Calculations on PtSn2S6 (space group P-3m1) with r2SCAN meta-GGA yield a calculated band gap of 0.86 eV.